r²SCANh run on InTh3N5 (P4/ncc) finished: computed E_g = 3.21 eV
Boltzmann equation in PET-MAD, on a structure that the potential relaxed and DFT didn't run on PtHfO4 (Cmmm), temperature: 300 finished: coherence fraction κ_C/κ_L at 300 K (MLIP, BTE) = 0.30 %, fraction of the scattering of heat-carrying phonons arising from four-phonon (4ph) processes at 300 K in a Boltzmann transport calculation with a machine learning interatomic potential (MLIP) = 4.6 %, MLIP-BTE mean free path Λ_50 at 50% thermal conductivity accumulation at 300 K = 105.8 nm, κ_L along a at 300 K (MLIP, BTE) = 35.70 W/m·K, κ_lat along the b axis at 300 K from the phonon Boltzmann equation with a machine-learned potential = 26.87 W/m·K, κ_L,c(300 K) from MLIP + phonon BTE = 64.54 W/m·K
Boltzmann equation in r²SCAN+U+rVV10 run on MoOF2 (Cmcm), temperature: 300 finished: vdW-corrected r2SCAN+U average fractional phonon linewidth at 300 K = 3.2 %, relative contribution of phonon coherences to the lattice thermal conductivity at 300 K (BTE, r2SCAN+U) = 5.42 %
r²SCAN+rVV10 run on CuAsTe2 (Pnma) (remark: with spin-orbit coupling) finished: energy above the convex hull of competing phases = 41 meV per atom
r²SCAN run on Lu4ScRu3 (P4/mmm) finished: heat of formation = -0.38 eV per atom
r²SCAN+rVV10 run on potassium gallium disulfide (KGaS2) (C2/c) finished: V/N = 24.3 A^3/atom
r²SCAN+rVV10 run on B3AsSe2 (R3m) finished: V/N = 15.4 A^3/atom
Boltzmann equation in PET-OMat, on a structure that the potential relaxed and DFT didn't run on aluminium orthoborate (AlBO3) (R-3c), temperature: 300 finished: Tr(κ_L)/3 at 300 K (BTE, ML interatomic potential) = 36.45 W/m·K, κ_L along the highest-κ_L direction (BTE, MLIP, 300 K) = 36.72 W/m·K, lowest directional lattice thermal conductivity at 300 K from the Boltzmann transport equation with a machine-learning interatomic potential = 35.92 W/m·K, κ_L,max/κ_L,min at 300 K (MLIP, BTE) = 1.02, Tr(κ_L)/3 of the isotope-pure crystal at 300 K from the phonon Boltzmann equation with an ML interatomic potential = 36.96 W/m·K, mean relative phonon linewidth at 300 K (BTE, machine-learning potential) = 0.63 %
HSE06 run on Cs2Te3 (Pnma) finished: computed E_g^dir = 1.44 eV, computed energy gap including spin-orbit interaction = 1.37 eV, D_calc = 4.55 g/cm3, energy above the convex hull of competing phases = 6 meV per atom
r²SCAN+rVV10 run on Mg2Cd3Se5 (I-4m2) finished: magnetic moment = 0.00 μ_B/atom
r²SCAN+rVV10 run on Ti2Ta3 (R-3m) finished: heat of formation = 0.07 eV per atom
r²SCAN+rVV10 run on Hf2Nb5Te2 (I4/mmm) finished: magnetic moment = 0.00 μ_B/atom
r²SCAN+rVV10 run on In8SbP7 (P3m1) finished: heat of formation = -0.31 eV per atom
r²SCAN run on Sc2TiN3 (P-3m1), (01-12) facet finished: surface energy σ = 1.39 J/m2
r²SCAN run on Zr4Mo (C2/m) finished: width of the hyperbolic energy window = 0.00 eV, chroma √(a*² + b*²) = 4, lightness L* = 80, a* (CIE 1976 L*a*b*) = 2, CIE b* = 4, lowest plasma energy ħω_p over all polarisations = 3.41 eV
r²SCAN+rVV10 run on RbBeP (Pnma) finished: D_calc = 2.87 g/cm3, energy above the convex hull of competing phases = -110 meV per atom, atomisation energy per atom = 3.35 eV per atom